Simulation summary

rev-vdW-DF2 run on Si(100)-(2×1), with one H on each dimer atom, band of the symmetric C-H stretch of CH3 bonded to C (one mode per cell) at the reacting site after the step Si-H* + Si(nPr)(OMe)3 → Si-Si(nPr)(OMe)2* + MeOH, 1.2 nm² cell (remark: the product may have lower forms) finished: harmonic wavenumber = 2930 cm-1
rev-vdW-DF2 run on a-SiO2 (4.1 OH/nm²), band of the bend of OH bonded to Si (mixed with the Si-O stretch of OH bonded to Si; motion of the slab's own bonds; the lower in wavenumber of 2 such; one mode per cell) at the reacting site before the step O-H* + SiCl4 → O-SiCl3* + HCl, 1.5 nm² cell (remark: such values missed their lab check in r2SCAN+rVV10; one small patch, and a learned potential made the glass; less sure, as it couples to atoms that were held) finished: harmonic wavenumber = 817 cm-1